monoclinic HfO2, hydrogen in an interstitial position paired with a barium atom occupying a hafnium lattice site, net spin 1 μB at charge 0 and 0 μB at charge -1, in a metastable form at charge -1; DD-r²SCAN + one-dimensional multiphonon theory with HSE06 coupling (remark: one charge is never the lowest (negative U); the host also self-traps holes; from an extrapolated curve; such values missed their lab check badly, and real capture can be far faster); hole capture cross-section σp at 300 K via direct multiphonon emission, defect charge q = -1 before capture 4.1e-15 cm²
amorphous SiO2 bearing 1.4 free OH groups per nm², ligand transfer O* + COCl2 → O-COCl* + Cl*, which hands Cl to a top Si atom (originally bonded to 4 O), 1.45 nm² cell; ωB97M-V//r²SCAN+rVV10 (remark: not checked against measurements; one patch of a glass that a learned potential made; the site is in a strained three-membered ring; the surface is metastable, as it has a lower form); adsorption energy before reaction (negative if bound) -0.58 eV; energy of the product relative to the separated reactants -1.50 eV; reaction energy relative to the separated reactants, at the most favorable site found -1.78 eV
Si(100)-(2×1), with one H on each dimer atom, etch step (*Si)SiBr3 + Br2(g) → *SiBr + SiBr4(g) (Br2 breaking the last Si-Si back bond; once the site has reacted with 2 HBr), 1.18 nm² cell; HSE06-D3(BJ)//r²SCAN+rVV10 (remark: not checked against measurements; may include the relief of strain in an etched pit); E(separated products) − E(separated reactants) -2.17 eV
initially bare Mo(110), then modified (added F: 1.2 per nm²), recoil ejection of Mo from the surface, kick along the outward normal to the Mo atom, which has 10 Mo-Mo and 1 Mo-F bonds to the surface and lies 1.48 Å below the highest atom, 0.84 nm² cell at 0 K; r²SCAN molecular dynamics (remark: this method missed its lab check on differences between elements' cohesive energies; it probably has to squeeze past another atom); critical recoil energy 8.00 eV; recoil-threshold to frozen-atom-removal energy ratio 1.14